Q: What does GGA-PBEsol give for rutile TiO2 codoped with 1 Ta_Ti and 1 N_O per 16 f.u. (most stable configuration found, cell and ions fully relaxed, Cm symmetry, ideal rutile axes (a ≤ b)) (remark: not checked against measurements)?
A: The cell length a is 4.607 Å, the length of lattice vector b is 4.607 Å, the c-axis lattice constant is 2.953 Å, the formula unit volume Vfu is 31.34 Å3 and the maximum lattice angle deviation from 90° is 0.2 °.